DFT results

formula & symmetry & method & computed energy band gap [eV] \\
\hline
CaCO3 & Ama2 & LDA & 4.4 \\